Computed values

r2SCAN on r2SCAN+rVV10 geometries predicts that a C atom (in C10H24N3W; bonded to 3 H and C; one of 6 alike) of the adsorbed product of the step W(NtBu)2(NMe2)2 → W(NtBu)2(NMe2)* + NMe2* on bare TiN(100) (coverage 0.86 per nm²) (remark: the product may have lower forms; the hole is probably overscreened in this small cell) has a Bader charge of C (with the core hole, counting its charge) of -1.11 e and an adsorbate's gain of Bader electrons with the core hole (which overstates the charge transfer) of 0.64.

r2SCAN on r2SCAN+rVV10 geometries predicts that a C atom (bonded to O and Co, and to N of the surface) of intact adsorbed CoCp(CO)2 on pristine AlN(101̄0) (coverage 1.08 per nm²) has a Bader charge of C (ground state) of 1.14 e.

r2SCAN on r2SCAN+rVV10 geometries gives a C atom (bonded to 2 H, N and C; one of 3 alike) of intact adsorbed NEt3 on adsorbate-free W(110) (coverage 0.88 per nm²) a Bader charge of C (ground state) of 0.31 e, a Bader charge of C (with the core hole, counting its charge) of -0.77 e, an adsorbate's gain of Bader electrons with the core hole (which overstates the charge transfer) of 0.41 and a range of the initial-state C 1s shifts over the like atoms (highest less lowest) of 0.14 eV.

r2SCAN on r2SCAN+rVV10 geometries gives a C atom (bonded to 2 C and O) of intact adsorbed phenol on clean (100) surface of silicon with p(2×2) ordering of buckled dimers (coverage 0.85 per nm²) (remark: less sure, as electrons probably drifted into a level that the hole pulls down) a Bader charge of C (with the core hole, counting its charge) of -0.63 e and an adsorbate's gain of Bader electrons with the core hole (which overstates the charge transfer) of 0.36.

r2SCAN on r2SCAN+rVV10 geometries predicts that a C atom (in C7H12NOZr; bonded to H, 2 C and Zr; one of 5 alike) of the adsorbed product of the step O-Zr(C5H5)(NMe2)2* + H2O → O-Zr(C5H5)(NMe2)(OH)* + HNMe2 (earlier: ZrCp(NMe2)3 binds at O-H and loses NMe2 as HNMe2) on hydroxylated (1̄11) face of monoclinic-phase HfO₂ bearing 2.3 terminal and 2.3 bridging OH groups per square nanometer (coverage 0.76 per nm²) (remark: the product may have lower forms) has a Bader charge of C (ground state) of -0.18 e, a Bader charge of C (with the core hole, counting its charge) of -1.27 e, an adsorbate's gain of Bader electrons with the core hole (which overstates the charge transfer) of 0.20 and a range of the initial-state C 1s shifts over the like atoms (highest less lowest) of 0.08 eV.

r2SCAN on r2SCAN+rVV10 geometries gives a C atom (in C10H10ClHf; bonded to H, 2 C and Hf; one of 10 alike) of reacted HfCp2Cl2 (split into C10H10ClHf (on O) and Cl (on Zr)) on hydroxylated monoclinic ZrO2(-111), with 4.5 bridging OH per nm² (coverage 0.75 per nm²) (remark: other products may be lower) a Bader charge of C (ground state) of -0.22 e, a Bader charge of C (with the core hole, counting its charge) of -1.28 e, an adsorbate's gain of Bader electrons with the core hole (which overstates the charge transfer) of 0.11 and a range of the initial-state C 1s shifts over the like atoms (highest less lowest) of 0.47 eV.

r2SCAN on r2SCAN+rVV10 geometries gives a C atom (in C2H4; bonded to 2 H and C, and to Si of the surface) of reacted C2H4 (inserted into a surface Ge-Si bond) on Si₀.₅Ge₀.₅(100) with OH and H coadsorbed at the Si and Ge sites, respectively, of every dimer, on alternate sides of the row (coverage 0.82 per nm²) (remark: one random arrangement of the alloy; other products may be lower) a Bader charge of C (ground state) of -0.68 e, a Bader charge of C (with the core hole, counting its charge) of -1.36 e and an adsorbate's gain of Bader electrons with the core hole (which overstates the charge transfer) of 0.42.

r2SCAN gives C bound to the Ta vacancy in Ta₄N₅ in No. 87 (C next to 1 N, host N displaced off the lattice sites) a Bader charge of C of -0.10 e and a Bader volume of C of 9.0 Å³.